{"compound": "Sc3As2S", "space_group": "Immm, No. 71", "method": "PET-OMAD-S (machine-learned potential)", "min. optical phonon freq. at Γ (imag. as negative) [cm-1]": 109.9}
{"compound": "VWS4", "space_group": "Amm2, No. 38", "method": "HSE06+D3(BJ)", "remark": "doubtful", "min. optical phonon freq. at Γ (imag. as negative) [cm-1]": 43.36}
{"compound": "YScAl2N4", "space_group": "P2/m, No. 10", "method": "DFT (PBEsol)", "min. optical phonon freq. at Γ (imag. as negative) [cm-1]": 120.2}
{"compound": "Hf3TaSe6Te2", "space_group": "P2/m", "method": "rVV10", "min. optical phonon freq. at Γ (imag. as negative) [cm-1]": 20.65}
{"compound": "ordered Si0.5Sn0.5O2", "space_group": "Cmmm, No. 65", "method": "DFT (PBEsol)", "min. optical phonon freq. at Γ (imag. as negative) [cm-1]": 135.0, "mean phonon thermal conductivity κph at a temperature of 300 K [W/mK]": 30.48, "direction-averaged lattice contribution to the thermal conductivity at 300 K with every element isotopically pure [W/mK]": 31.73}
{"compound": "MnRhPtZn", "space_group": "F-43m, No. 216", "method": "DFT (PBEsol)", "min. optical phonon freq. at Γ (imag. as negative) [cm-1]": 155.5}
{"compound": "Cd7S2Se3Te2", "space_group": "R3m, No. 160", "method": "DFT (PBEsol)", "min. optical phonon freq. at Γ (imag. as negative) [cm-1]": 17.48}
{"compound": "chlorine", "space_group": "Cmce, No. 64", "system": "8 GPa", "method": "rVV10", "min. optical phonon freq. at Γ (imag. as negative) [cm-1]": 78.77}